PBEsol run on CuTiP₂ (P4/nmm) finished: single-crystal elastic constant C44 = 70.83 GPa, Poisson's ratio ν_H in the Hill approximation = 0.287, longitudinal wave velocity of the polycrystalline aggregate = 6.700 km s⁻¹, shear sound speed (polycrystalline) = 3.664 km s⁻¹, θ_D^el = 515.2 K
BEEF-vdW run on HfVSe₂Te₂ (P6̄m2) finished: net magnetization = 0.18 μB per atom
r2SCAN run on Zr₄Ti₄SiGe₃ (I4mm) finished: minimum optical phonon frequency ω_min at the Γ point (imaginary modes negative) = 122.6 1/cm
PET-OMAD-S+D3(BJ) (machine-learned potential) run on Ba₃Mg₂As₄ (C2/m), at 3 GPa finished: mean atomic volume = 25.9 Å³ per atom
PBEsol run on MgZn₃Se₃Te (Amm2), (001) biaxial strain, ε = -1.5% (remark: doubtful) finished: direction-averaged optical dielectric constant = 7.092, orientationally averaged refractive index in the long-wavelength limit = 2.663
PBE0 run on Rb₂ZnSnTe₄ (I4̄2m) finished: theoretical energy band gap = 2.24 eV
MS0 run on Al₅P₃Sb₂ (R3m) finished: conduction-band effective mass = 0.35 m₀
optB86b-vdW run on Sr₂IrZn (R3m) finished: E_form = -0.30 eV atom⁻¹
LDA run on Si₂SSe₃ (Cm) finished: hole effective mass (harmonic mean over directions) = 1.210 m₀
MACE-MPA-0 (machine-learned potential) run on Ba₂ZrTiN₄ (P4mm) finished: B_0 = 98 GPa
optB88-vdW run on YSnN₂ (R3̄m) finished: N(E) within ~0.2 eV of E_F = 0.740 states/eV per atom, mean carrier speed at the Fermi energy = 2.840 10⁵ m/s
r2SCAN run on Rb2HOCl (P21/m) finished: static dielectric constant κ = 6.0
SCAN+rVV10 run on Sn₃C₂Si₃ (P3m1) finished: E_form = 0.24 eV atom⁻¹
MS-PBEl run on Hf₃TiC₄ (Pm3̄m) finished: theoretical energy band gap = 0.00 eV
PBEsol run on Zr2CoNi (P21/m) finished: mean atomic volume = 15.9 Å³ per atom
PBEsol run on MoRuHg (I4mm) (remark: without LO-TO splitting) finished: highest optical phonon frequency at Γ = 248 1/cm